Simulation summary

Formula, Case, Functional, Remark, Result
bis(1-dimethylamino-2-propoxo)copper adsorbed on bare Cu(111), "undissociated, 0.67 molecules/nm²", vdW-DF2, "partly dissociated, with a bond stretched by over 18%", shortest interfacial Cu–Cu bond (adsorbate–surface) 2.63 Å
Cu(CH3N(CH3)CH2C(CH3)O)(dmap) adsorbed on Al-terminated θ-CuAl2(001), dmap: 1-dimethylamino-2-propoxide, rev-vdW-DF2, "a bond is so stretched that an adsorbate may be little more than its pieces; some starts fell apart, so it may be short-lived", minimum Cu(ads)-Cu(surf) bond distance 2.40 Å; smallest bond length between Cu of the adsorbate and Al of the surface 2.47 Å; smallest bond length between O of the adsorbate and Al of the surface 1.82 Å; smallest bond length between N of the adsorbate and Al of the surface 2.26 Å; smallest bond length between C of the adsorbate and Al of the surface 2.13 Å; maximum C-C bond length within the adsorbate 1.54 Å